DFT results

An O atom (bonded to 1 In and 2 Ga at 1.85 to 2.04 Å) in amorphous oxide with a metal composition of In:Ga:Zn = 1:4:1 (defect-free, quenched sample 3) was studied in HSE06 on r2SCAN geometries (remark: such values missed their lab check; a learned potential made the glass), where its oxygen-17 quadrupolar coupling C_Q equals 5.89 MHz.